[hybrid DFT (HSE06)] AlGa₄In₅P₄Sb₆ [Cm] (remark: doubtful: it includes the strain energy of another functional's geometry): ΔE_mix vs. R3m Ga₂Al₃P₂Sb₃ and R3m Ga₂In₃P₂Sb₃ = -3.443 meV per atom